Calculated properties

Q: What does DFT-r2SCAN give for nickel molybdenum nitride (Ni3Mo2N4) (R-3m) (remark: the magnetic order is undecided)?
A: The magnetic moment per atom is 0.14 μB per atom.

Q: What does the RPA on two polymorphs give for α-Zn3(PO4)2 (C2/c)?
A: The RPA correction to the energy relative to the starting structure is 0.0 meV atom⁻¹ and the energy above the starting polymorph (RPA) is 0.0 meV atom⁻¹.

Task: estimate the DFT-r2SCAN result for Tl2MoSe4 (P21/c).
Answer: D_calc 6.13 g cm⁻³, decomposition energy ΔEd (compound minus competing phases) 46 meV atom⁻¹ and cohesive energy (E_coh) 3.33 eV atom⁻¹

Task: estimate the DFT-HSE06 result for IrAlH6 (P312).
Answer: calculated E_gap 4.10 eV

Q: What does DFT-r2SCAN give for niobium iron boride (NbFe2B4) (Immm)?
A: The maximum local magnetic moment is 2.01 μ_B, the spontaneous magnetization is 0.00 T, the abs(P(EF)) is 0.00 % and the ferromagnetic stabilization energy relative to the lowest competing magnetic order is -51 meV per magnetic atom.

Task: estimate the r2SCAN+U result for lithium nickel oxide (Li2Ni3O5) (C2/m).
Answer: calculated E_gap 0.00 eV

Q: What does PBEsol+DMFT at 600 K, paramagnetic give for barium chromium sulfide (Ba3CrS5) (P6_3/mcm)?
A: The largest DMFT instantaneous on-site magnetic moment (z component) is 3.29 μ_B, the largest screened local moment along one axis from paramagnetic DMFT is 3.08 μ_B and the DMFT band gap in the paramagnetic phase is 0.0 eV.

Q: What does DFT-r2SCAN give for ZrNbWN5 (P21/c)?
A: The mean atomic volume is 13.3 Å³/atom.

Q: What does DFT-r2SCAN give for LaAgMgSe3 (Pc)?
A: The mean atomic volume is 25.4 Å³/atom.

Q: What does DFT-r2SCAN give for the (2-1-13) surface plane of aluminum vanadium oxide (AlVO3) (R-3)?
A: The specific surface energy is 1.77 J/m2.

Q: What does HSE06+D3 give for GdIBr (R3m)?
A: The frequency of the most intense Raman mode above 50 cm⁻¹ calculated with HSE06 is 134 cm^-1, the Raman scattering efficiency of the strongest peak above 50 cm⁻¹ (HSE06) is 1613.7 10⁻⁹ per cm and steradian, the HSE06 differential Raman cross section per unit volume summed over all non-LO lines above 50 cm⁻¹ is 2352.7 10⁻⁹ per cm and steradian, the area of the most intense Raman band as a percentage of the total spectral area (HSE06) is 69 % and the ω_max(Γ) in HSE06 without LO-TO splitting is 187 cm^-1.

Task: estimate the r2SCAN+U result for Ba6Ni3ScHfRuO18 (R3m).
Answer: K0 140 GPa